Within rev-vdW-DF2, W2MoSi6 (space group C2/m) is found to have a N(E) within ~0.2 eV of E$_F$ of 0.087 states/eV per atom.
Within RPBE, the (111) surface of K (space group Im-3m) (10.6 Å film) is found to have a N(E) within ~0.2 eV of E$_F$ of 0.982 states/eV per atom.